BaHfIr (P4/nmm, no. 129) by DFT (r2SCAN) => optical absorption per unit volume of a small spherical particle in water between 400 and 700 nm 23 μm²/μm³, optical absorption per unit volume of a small spherical particle in water between 700 and 1350 nm 5.7 μm²/μm³
H4NO7V3 (P-1, no. 2) by hybrid DFT (HSE06) => calculated minimum direct band gap 2.24 eV
Ba2BiCa2SSb (I4mm, no. 107) by r2SCAN+rVV10 => electron DOS mass mde 0.33 m_0, conduction band effective density of states Nc at 300 K 4.8e+18 per cm³, energy offset of the second conduction band from the first 0.70 eV, hole effective mass mp* 0.45 m_0, hole density-of-states effective mass 1.5 m_0, effective DOS Nv (T = 300 K) 4.8e+19 per cm³
CrSi2Zr (Immm, no. 71) by DFT (r2SCAN) => net spin moment 0.00 μ_B/atom
LaIr2P (P6222) by DFT (r2SCAN) => plasma frequency ωp 2.25 eV, root mean square (RMS) electron velocity on the Fermi surface 3.86 ×10⁵ m/s, product of resistivity and mean free path 38.8 ×10⁻¹⁶ Ω m², minimum plasma frequency 1.76 eV, plasma frequency along the direction where it is highest 2.45 eV, ρ × λ (best axis) 33.5 ×10⁻¹⁶ Ω m²
IrPdTi4 (P4/mmm, no. 123) by DFT (r2SCAN) => imaginary part of the interband dielectric function at 3 eV 14, imaginary part of the interband dielectric function at 5 eV 11
Br3CuIIn (P1, no. 1) by r2SCAN+rVV10 => hole mass along an axis tilted 20° from [1−10] 2.0 m_0, valence-band hole effective mass at an angle of 22° to c 4.2 m_0, hole mass along an axis tilted 22° from [110] 12 m_0
scheelite SrWO4 (I41/a) by DFT (r2SCAN) => Bader volume averaged over Sr sites 16.4 Å3, Bader volume averaged over W sites 10.4 Å3, Bader volume averaged over O sites 15.3 Å3
BaCd2Ti2O7 (Imm2) by DFT (r2SCAN) => calculated minimum direct band gap 3.08 eV
Cl4F2Rb2Tc (C2/m, no. 12) by r2SCAN+rVV10 => average Rb Bader charge 0.89 e, average Tc Bader charge 1.98 e, average Cl Bader charge -0.59 e, average F Bader charge -0.69 e
rock-salt CV by DFT (r2SCAN) => E_form -0.53 eV/atom; vs expt.: formation enthalpy = -100.9 kJ/mol (298 K)
Ac5As2ClO10 (C2/m, no. 12) by DFT (r2SCAN) => E_form -3.10 eV/atom
Mg9Pd3Y (C2/m, no. 12) by DFT (r2SCAN) => nearest-neighbour Mg–Pd distance 2.73 Å, nearest-neighbour Y–Mg distance 3.27 Å
Au3Hf2Pd (P4mm, no. 99) by DFT (r2SCAN) => modulus of rigidity 65.9 GPa, Young's modulus E 176 GPa, Poisson ratio 0.33, ρ 16.3 g/cm³, K 175 GPa, Ranganathan–Ostoja-Starzewski anisotropy index 1.8
CrCu2K2Te4 (C2/m, no. 12) by r2SCAN+rVV10 => magnitude of the Cr spin magnetic moment with spin-orbit coupling 3.19 μ_B
SrCrN3 (Cmcm) by DFT (r2SCAN) => net spin moment 0.20 μ_B/atom